DFT results

With r2SCAN meta-GGA, we obtain for C_i in 4H-silicon carbide (4H structure, charge state -2, at the carbon site coordinated by 4 silicon atoms at 1.89 Å) (remark: such values missed their lab check) an initial-state C 1s binding-energy shift from the perfect crystal (one atom 3.0 Å from the defect's centre) of -0.80 eV, an initial-state C 1s binding-energy shift from the perfect crystal (one atom 3.1 Å from the defect's centre) of -0.66 eV, an initial-state C 1s binding-energy shift from the perfect crystal (one atom 3.3 Å from the defect's centre) of -0.60 eV and an initial-state C 1s binding-energy shift from the perfect crystal (one atom 3.6 Å from the defect's centre) of -1.11 eV.